DFT results

## amorphous In-Ga-Zn oxide (In:Ga:Zn = 1:2:1), Ga atom (bonded to 4 O; 2.30 Å from the defect) at interstitial H (charge +1; as a hydroxyl; nearest metals Ga at 2.3 Å, Ga at 2.6 Å, In at 2.7 Å, Ga at 2.8 Å and In at 3.0 Å)
r2SCAN meta-GGA results
remark: such values missed their lab check; a learned potential made the glass
⁷¹Ga C_Q: -22.8 MHz
ηQ: 0.22

## extra O atom at an interstitial site near the amorphous HfO2/amorphous InGaZn4O7 interface, distance to interface 2 = 0.1 Å, in a-HfO2, CN(O) = 1 at q = +2, CN(Hf) = 2 and CN(In) = 1 at q = -2
HSE06 hybrid DFT results
remark: one site in one model; the defect moves or rebonds away from this site; not converged with the cell's size; this method missed its lab check; includes rebonding
configuration-coordinate difference ΔQ between the 0 and -2 charge states: 17.6 amu^½ Å